amorphous In-Ga oxide (In:Ga = 3:1), O atom (bonded to 2 In and 1 Ga at 1.80 to 2.30 Å), defect-free, quenched sample 5 by HSE06 on r2SCAN geometries (remark: such values missed their lab check; a learned potential made the glass) → quadrupole coupling C_Q of ¹⁷O 4.34 MHz
amorphous In-Ga-Zn oxide (In:Ga:Zn = 1:1:2), O atom (bonded to 1 In, 1 Ga and 2 Zn; to 1 In, 1 Ga and 1 Zn without the defect; 2.63 Å from the defect) at interstitial H (charge -1; as H on metal; nearest metals Zn at 1.6 Å, Zn at 1.9 Å, Ga at 2.5 Å, Zn at 2.6 Å and Ga at 3.0 Å) by r2SCAN meta-GGA (remark: such values missed their lab check; a learned potential made the glass; usually not the lowest form at this charge) → quadrupole coupling C_Q of ¹⁷O 4.32 MHz, field-gradient asymmetry η 0.85
amorphous In-Ga-Zn-O (In:Ga:Zn = 10:1:1), O atom (bonded to 4 In; 3.05 Å from the defect) at interstitial H (charge +1; as a hydroxyl; nearest metals In at 2.7 Å, In at 2.7 Å, In at 2.7 Å, In at 3.2 Å and In at 3.2 Å) by HSE06 on r2SCAN geometries (remark: such values missed their lab check; a learned potential made the glass; the structure isn't a minimum in HSE06) → quadrupole coupling C_Q of ¹⁷O 2.54 MHz
amorphous In-Zn-O with In:Zn = 1:3, O atom (of a hydroxyl; neighbours Zn at 2.01 Å (which has 4 O), In at 2.10 Å (5 O), In at 2.54 Å (6 O); H at 0.997 Å; 1.0 Å from the defect) at interstitial H (charge +1; as a hydroxyl; nearest metals Zn at 2.3 Å, Zn at 2.5 Å, In at 2.8 Å, In at 2.8 Å and In at 3.0 Å) by r2SCAN meta-GGA (remark: such values missed their lab check; a learned potential made the glass; includes a lasting rearrangement of the glass) → quadrupole coupling C_Q of ¹⁷O -4.49 MHz, field-gradient asymmetry η 0.52
amorphous In-Ga-Zn oxide (In:Ga:Zn = 1:2:1), O atom (bonded to 2 In and 1 Ga at 1.80 to 2.25 Å), defect-free, quenched sample 7 by HSE06 on r2SCAN geometries (remark: such values missed their lab check; a learned potential made the glass) → quadrupole coupling C_Q of ¹⁷O 6.41 MHz
amorphous In-Ga-O with In:Ga = 1:5, O atom (bonded to 3 Ga; to 2 Ga without the defect; 2.45 Å from the defect) at interstitial H (charge -1; as H on metal; nearest metals Ga at 1.6 Å, Ga at 2.3 Å, Ga at 2.4 Å, Ga at 2.9 Å and In at 3.2 Å) by HSE06 on r2SCAN geometries (remark: such values missed their lab check; a learned potential made the glass; usually not the lowest form at this charge) → quadrupole coupling C_Q of ¹⁷O 6.24 MHz
amorphous In-Ga-Zn-O (In:Ga:Zn = 3:2:1), O atom (bonded to 2 In and 2 Zn; 3.10 Å from the defect) at interstitial H (charge -1; as H on metal; nearest metals In at 1.8 Å, In at 1.9 Å, In at 2.7 Å, In at 3.0 Å and Zn at 3.2 Å) by LAK on r2SCAN geometries (remark: such values missed their lab check; a learned potential made the glass; usually not the lowest form at this charge) → quadrupole coupling C_Q of ¹⁷O 2.71 MHz
amorphous Ga-Zn-O with Ga:Zn = 1:5, O atom (bonded to 1 Ga and 2 Zn; 3.08 Å from the defect) at an O vacancy holding one H (charge -1; as H on metal; the missing O was bonded to 1 Ga and 3 Zn; nearest metals Ga at 1.7 Å, Zn at 1.8 Å, Zn at 2.3 Å, Zn at 2.6 Å and Zn at 3.1 Å) by HSE06 on r2SCAN geometries (remark: such values missed their lab check; a learned potential made the glass; it may ionize in a larger cell; metals trap two of the electrons, and in HSE06 such forms are almost never as stable as charge +1) → quadrupole coupling C_Q of ¹⁷O -5.53 MHz
amorphous Ga2O3, O atom (bonded to 3 Ga; 2.72 Å from the defect) at interstitial H (charge +1; as a hydroxyl; nearest metals Ga at 2.4 Å, Ga at 2.5 Å, Ga at 2.8 Å, Ga at 3.0 Å and Ga at 3.1 Å) by HSE06 on r2SCAN geometries (remark: such values missed their lab check; a learned potential made the glass; includes a lasting rearrangement of the glass) → quadrupole coupling C_Q of ¹⁷O 5.37 MHz
amorphous In-Ga-Zn-O (In:Ga:Zn = 1:3:6), O atom (bonded to 1 Ga and 2 Zn; 2.62 Å from the defect) at an O vacancy holding two H (charge +2; as one H on metal and a hydroxyl; the missing O was bonded to 1 Ga and 3 Zn; nearest metals Ga at 1.6 Å, Zn at 2.1 Å, Zn at 2.1 Å, Zn at 2.6 Å and In at 3.4 Å) by LAK on r2SCAN geometries (remark: such values missed their lab check; a learned potential made the glass) → quadrupole coupling C_Q of ¹⁷O -4.62 MHz
amorphous In-Zn-O with In:Zn = 1:2, O atom (bonded to 2 In and 2 Zn at 1.96 to 2.18 Å), pristine, quenched model 6 by r2SCAN meta-GGA (remark: such values missed their lab check; a learned potential made the glass) → quadrupole coupling C_Q of ¹⁷O -1.37 MHz, field-gradient asymmetry η 0.68
amorphous In-Zn-O with In:Zn = 1:5, O atom (bonded to 1 In and 3 Zn at 2.02 to 2.09 Å), pristine, quenched model 5 by r2SCAN meta-GGA (remark: such values missed their lab check; a learned potential made the glass) → quadrupole coupling C_Q of ¹⁷O -2.97 MHz, field-gradient asymmetry η 0.07
amorphous In-Ga-Zn-O (In:Ga:Zn = 5:1:3), O atom (bonded to 2 In and 2 Zn; 3.24 Å from the defect) at interstitial H (charge -1; as H on metal; nearest metals Zn at 1.7 Å, In at 1.9 Å, Zn at 2.5 Å, Ga at 2.9 Å and In at 3.2 Å) by LAK on r2SCAN geometries (remark: such values missed their lab check; a learned potential made the glass; usually not the lowest form at this charge) → quadrupole coupling C_Q of ¹⁷O 2.62 MHz
amorphous In-Ga oxide (In:Ga = 1:2), O atom (bonded to 2 In and 1 Ga; 2.93 Å from the defect) at an O vacancy holding one H (charge +1; as H on metal; the missing O was bonded to 2 In and 1 Ga; nearest metals Ga at 1.9 Å, In at 2.7 Å, Ga at 3.0 Å, Ga at 3.2 Å and In at 3.2 Å) by LAK on r2SCAN geometries (remark: such values missed their lab check; a learned potential made the glass) → quadrupole coupling C_Q of ¹⁷O 5.50 MHz
amorphous Ga-Zn-O with Ga:Zn = 2:1, O atom (bonded to 2 Ga and 1 Zn at 1.83 to 1.96 Å) (the higher in coupling of 2 such), pristine, quenched model 8 by r2SCAN meta-GGA (remark: such values missed their lab check; a learned potential made the glass) → quadrupole coupling C_Q of ¹⁷O 5.52 MHz, field-gradient asymmetry η 0.72
amorphous In-Ga-Zn-O (In:Ga:Zn = 2:1:3), O atom (bonded to 1 In and 3 Zn; 3.86 Å from the defect) at an O vacancy (charge 0; the missing O was bonded to 1 In and 2 Zn; nearest metals Zn at 1.2 Å, In at 1.8 Å, Zn at 2.5 Å, Zn at 3.3 Å and Zn at 3.3 Å) by HSE06 on r2SCAN geometries (remark: such values missed their lab check; a learned potential made the glass) → quadrupole coupling C_Q of ¹⁷O -3.07 MHz
amorphous In-Ga-Zn oxide (In:Ga:Zn = 2:1:1), O atom (bonded to 1 In, 1 Ga and 2 Zn; 3.90 Å from the defect) at interstitial H (charge -1; as a hydroxyl; nearest metals Ga at 2.2 Å, Zn at 2.3 Å, In at 2.4 Å, In at 3.0 Å and In at 3.0 Å) by HSE06 on r2SCAN geometries (remark: such values missed their lab check; a learned potential made the glass; it may ionize in a larger cell; metals trap two of the electrons, and in HSE06 such forms are almost never as stable as charge +1) → quadrupole coupling C_Q of ¹⁷O 3.53 MHz
amorphous InGaZnO₄ quenched at 270 K/ps, O atom (bonded to 1 In, 2 Ga and 1 Zn; to 2 In and 1 Ga without the defect; 2.57 Å from the defect) at an O vacancy with one H 3.6 Å away (charge -1; as H on metal; the missing O was bonded to 2 In and 1 Ga; the metals nearest to the vacant site are Zn at 1.5 Å, In at 1.9 Å, Zn at 2.1 Å, Zn at 2.6 Å and Ga at 3.0 Å) by LAK on r2SCAN geometries (remark: such values missed their lab check; a learned potential made the glass; metals trap two of the electrons, and in HSE06 such forms are almost never as stable as charge +1; includes a lasting rearrangement of the glass) → quadrupole coupling C_Q of ¹⁷O -1.65 MHz
amorphous In-Ga oxide (In:Ga = 1:1), O atom (bonded to 2 In and 1 Ga at 1.92 to 2.15 Å), defect-free, quenched sample 6 by HSE06 on r2SCAN geometries (remark: such values missed their lab check; a learned potential made the glass) → quadrupole coupling C_Q of ¹⁷O 4.05 MHz
amorphous In-Ga-Zn oxide (In:Ga:Zn = 2:3:1), O atom (bonded to 2 Ga and 1 Zn; 3.32 Å from the defect) at an O vacancy with one H 2.0 Å away (charge -1; as H on metal; the missing O was bonded to 1 In and 2 Ga; the metals nearest to the vacant site are In at 1.5 Å, Ga at 2.0 Å, Ga at 2.6 Å, Zn at 3.3 Å and Ga at 3.4 Å) by HSE06 on r2SCAN geometries (remark: such values missed their lab check; a learned potential made the glass; it may ionize in a larger cell; metals trap two of the electrons, and in HSE06 such forms are almost never as stable as charge +1) → quadrupole coupling C_Q of ¹⁷O 5.62 MHz
amorphous In-Ga-Zn oxide (In:Ga:Zn = 5:1:6), O atom (bonded to 2 In and 1 Zn at 1.98 to 2.06 Å), defect-free, quenched sample 5 by r2SCAN meta-GGA (remark: such values missed their lab check; a learned potential made the glass) → quadrupole coupling C_Q of ¹⁷O 4.33 MHz, field-gradient asymmetry η 0.84
amorphous Ga-Zn-O with Ga:Zn = 1:2, O atom (bonded to 4 Zn; 3.33 Å from the defect) at an O vacancy (charge 0; the missing O was bonded to 1 Ga and 3 Zn; nearest metals Ga at 1.4 Å, Zn at 1.6 Å, Zn at 2.2 Å, Zn at 2.3 Å and Zn at 3.2 Å) by r2SCAN meta-GGA (remark: such values missed their lab check; a learned potential made the glass; the sign means little, as η is near 1) → quadrupole coupling C_Q of ¹⁷O -1.94 MHz, field-gradient asymmetry η 0.92
amorphous In-Ga-Zn oxide (In:Ga:Zn = 2:1:2), O atom (bonded to 2 In and 1 Zn; 3.48 Å from the defect) at interstitial H (charge +1; as a hydroxyl; nearest metals Zn at 2.4 Å, In at 2.7 Å, In at 2.7 Å, In at 2.8 Å and Zn at 2.9 Å) by r2SCAN meta-GGA (remark: such values missed their lab check; a learned potential made the glass) → quadrupole coupling C_Q of ¹⁷O 4.54 MHz, field-gradient asymmetry η 0.35
amorphous In-Ga-Zn-O (In:Ga:Zn = 1:1:4), O atom (bonded to 2 Ga and 1 Zn; 2.97 Å from the defect) at an O vacancy with one H 2.1 Å away (charge -1; as H on metal; the missing O was bonded to 1 Ga and 2 Zn; the metals nearest to the vacant site are Ga at 1.5 Å, Zn at 1.6 Å, Zn at 1.9 Å, Ga at 3.3 Å and Zn at 3.4 Å) by r2SCAN meta-GGA (remark: such values missed their lab check; a learned potential made the glass; it may ionize in a larger cell; metals trap two of the electrons, and in HSE06 such forms are almost never as stable as charge +1) → quadrupole coupling C_Q of ¹⁷O 4.53 MHz, field-gradient asymmetry η 0.39